Simulation summary

We ran HSE06 on Ca2Li2Br3Cl3 (P1) and found that its volume per atom is 26 Å³ per atom.

When SnSiO4 (Cmmm) (+3% biaxial strain in (010), no Poisson relaxation) is calculated with WC, the computed bandgap energy is 0.8 eV.

We ran PBEsol on ScCsSeTe (R3m) and found that its lowest optical phonon frequency at Γ (imaginary shown as negative) is 57.34 1/cm.

When downeyite (SeO2) is calculated with HSE06+D3(BJ), the lowest optical phonon frequency at Γ (imaginary shown as negative) is 45.30 1/cm.